{"compound": "fluorite-type SnO2", "space_group": "Fm-3m", "method": "DFT-HSE06", "calculated band gap [eV]": 1.82, "experiment": "SnO2 (phase not stated): band gap = 3.5 eV (before swift heavy ion irradiation)"}
{"compound": "Ca2MnNi2", "space_group": "C2/m", "method": "DFT-HSE06", "calculated band gap [eV]": 0.00}
{"compound": "tetragonal MgAg2Cu", "space_group": "I4/mmm, No. 139", "system": "+2.4% (110) biaxial strain, out-of-plane dimension fixed", "method": "LDA (VWN)", "calculated band gap [eV]": 0.00}
{"compound": "PtNiS4", "space_group": "C2/m", "method": "HSE06+D3(BJ)", "calculated band gap [eV]": 0.00}
{"compound": "monoclinic Ru5Ge", "space_group": "P2/m, No. 10", "system": "ε_[010] = +1%, uniaxial", "method": "r²SCAN+SOC", "calculated band gap [eV]": 0.00}
{"compound": "hexagonal RbZnAs", "space_group": "P-6m2, No. 187", "method": "vdW-DF3-opt2", "calculated band gap [eV]": 0.17}
{"compound": "trigonal Sc2InN3", "space_group": "P-3m1, No. 164", "method": "mBEEF", "calculated band gap [eV]": 1.56}
{"compound": "MgCd2AsClI2", "space_group": "Pm", "method": "DFT-HSE06", "calculated band gap [eV]": 1.84}
{"compound": "indium phosphide", "system": "+2.4% uniaxial deformation along [110], cell otherwise fixed", "method": "r²SCAN0", "calculated band gap [eV]": 2.04, "experiment": "InP (F-43m): band gap = 1.3 eV (p-type)"}
{"compound": "hexagonal BaMg3Se4", "space_group": "P6_3/mmc, No. 194", "method": "TASK", "calculated band gap [eV]": 2.95}
{"compound": "Nb8Ni3Ru", "space_group": "C2/m", "system": "-3% biaxial strain in the (001) plane, other dimensions held", "method": "DFT-r2SCAN", "calculated band gap [eV]": 0.00}
{"compound": "tetragonal TiRuCN", "space_group": "I-4m2, No. 119", "method": "DFT-r2SCAN", "calculated band gap [eV]": 0.00}
{"compound": "KTaF6", "space_group": "R-3m", "system": "on the lattice of TlTaF6", "method": "CAM-B3LYP+SOC", "calculated band gap [eV]": 11.74}
{"compound": "rhombohedral Ba4As2HBr", "space_group": "R-3m, No. 166", "system": "biaxial ε_∥ = +3%, (0001) plane", "method": "DFT (LDA)", "calculated band gap [eV]": 1.21}
{"compound": "cubic Ba2ScAuO6", "space_group": "Fm-3m, No. 225", "system": "in the Ba2YAuO6 lattice", "method": "rSCAN", "calculated band gap [eV]": 1.37}
{"compound": "HgZn3SeS3", "space_group": "Pmm2", "method": "DFT-HSE06", "calculated band gap [eV]": 2.03}
{"compound": "tetragonal AgMg2GaSe4", "space_group": "I-42m, No. 121", "method": "revM11", "calculated band gap [eV]": 6.97}
{"compound": "orthorhombic Ag3Si", "space_group": "Pmm2, No. 25", "method": "mBEEF", "calculated band gap [eV]": 0.00}
{"compound": "FeCo3Pt2", "space_group": "P2/m", "method": "HISS", "remark": "doubtful: it relaxed to a cell whose proportions differ from the given one's by over 8%", "calculated band gap [eV]": 0.00}
{"compound": "Au4Si", "space_group": "I-42m", "system": "-1.5% uniaxial strain along [110]", "method": "r²SCAN+D3(BJ)", "calculated band gap [eV]": 0.00}
{"compound": "orthorhombic La2AlSi2", "space_group": "Immm, No. 71", "method": "DFT-HSE06", "calculated band gap [eV]": 0.00}
{"compound": "monoclinic La2CdCu", "space_group": "Pm, No. 6", "system": "in the La2AuCu lattice", "method": "DFT-PBEsol", "calculated band gap [eV]": 0.00}
{"compound": "NaAlSbH", "space_group": "R3m", "method": "DFT-HSE06", "calculated band gap [eV]": 1.90}
{"compound": "SrHfO3", "space_group": "Cmcm", "system": "+3% biaxial strain in the (001) plane, other dimensions held", "method": "DD-r²SCANH+SOC", "calculated band gap [eV]": 5.70, "experiment": "unstrained SrHfO3 (cubic perovskite, Pm-3m): band gap = 6.1 eV"}